Computed values

1. ordered LiCl0.75Br0.25 (P4/mmm, tetragonal): PW91 (remark: doubtful: it includes the strain energy of another functional's geometry) ΔEf -1.78 eV per atom